First-principles data

Task: estimate the r2SCAN result for BaCsI₃ (Cmcm, no. 63).
Answer: hole mass (harmonic mean over directions) 1.380 m_e

Q: What does PBEsol give for Mn3Se4 (Fd-3m)?
A: The bulk modulus is 52 GPa.

Q: What does DD-r2SCANH give for BiLiO₂ (P2₁/m, no. 11)?
A: The theoretical smallest direct gap is 3.933 eV.

Q: What does PBEsol give for Au4AgSb (Cmmm)?
A: The lowest optical phonon at the zone centre (negative if imaginary) is -28.31 cm⁻¹.